First-principles data

We ran r²SCAN with semicore states on an In atom (bonded to 5 O at 2.08 to 2.15 Å) in amorphous indium-gallium oxide (2:1 In:Ga) (quenched sample no. 8, free of defects) (remark: such values missed their lab check, which had only other elements; a learned potential made the glass) and found that its quadrupole coupling C_Q of ¹¹⁵In is 236 MHz.